First-principles data

When tetragonal Pt2Rh (I4/mmm) is calculated with r²SCAN+rVV10, the B_0 is 262 GPa. When triclinic HfNb5O24Sc6 (P-1) is calculated with DFT (r2SCAN), the B_0 is 174 GPa. We ran r²SCAN+rVV10 on Sr5Pt2CuAgSb4Cl2 (R3m) and found that its B_0 is 54 GPa. When rhombohedral BScTl (R-3m) is calculated with DFT (r2SCAN), the B_0 is 93 GPa. We ran DFT (r2SCAN) on trigonal C6Ge4Hf12PbTl (P3) and found that its B_0 is 149 GPa. We ran DFT (r2SCAN) on rhombohedral C8Ga4Nb9 (R-3m) and found that its B_0 is 209 GPa. We ran DFT (r2SCAN) on tetragonal CuOPTh (P4/nmm) and found that its B_0 is 146 GPa. We ran r²SCAN+rVV10 on orthorhombic O2Pd (Pnnm) and found that its B_0 is 216 GPa.